{"compound": "Cu1 Hf1 Ta1", "space_group": "P4/mmm", "method": "r2SCAN+rVV10", "cell volume per atom [Å^3/atom]": 17}
{"compound": "CsZnAlF6", "space_group": "P312", "method": "SevenNet-l3i5 (machine-learned potential)", "cell volume per atom [Å^3/atom]": 18}
{"compound": "ordered WSi0.75Ge1.25", "space_group": "Imm2", "method": "HSE", "cell volume per atom [Å^3/atom]": 14}
{"compound": "O6 Pb1 Sc2 Sn1", "space_group": "R3", "method": "r²SCAN", "cell volume per atom [Å^3/atom]": 13}
{"compound": "Rb3NbSe3Te", "space_group": "R3m", "method": "GGA-PBEsol", "cell volume per atom [Å^3/atom]": 36}
{"compound": "Ni1 Pd4", "space_group": "I4/mmm", "system": "uniaxial strain ε = -2% along [110]", "method": "MEAM (force field)", "cell volume per atom [Å^3/atom]": 14}
{"compound": "ordered Mg0.5Hg0.5Te", "space_group": "Pmn2_1", "system": "P = 4 GPa", "method": "PET-MAD-S 1.6 (machine-learned potential)", "cell volume per atom [Å^3/atom]": 32}
{"compound": "La1 Pt2 Si2", "space_group": "I4/mmm", "method": "HISS", "cell volume per atom [Å^3/atom]": 18}
{"compound": "C1 N1 Ru1 Ta1", "space_group": "Amm2", "method": "GGA-PBEsol", "cell volume per atom [Å^3/atom]": 10}
{"compound": "AsFCl2", "space_group": "Cm", "system": "at 4.5 GPa", "method": "SevenNet-0+D3(BJ) (machine-learned potential)", "cell volume per atom [Å^3/atom]": 19}
{"compound": "In5Ga2P5As2", "space_group": "R3m", "system": "at 2 GPa", "method": "r²SCAN", "cell volume per atom [Å^3/atom]": 24}
{"compound": "ordered CdSe0.75Te0.25", "space_group": "P3m1", "method": "r²SCAN", "cell volume per atom [Å^3/atom]": 30}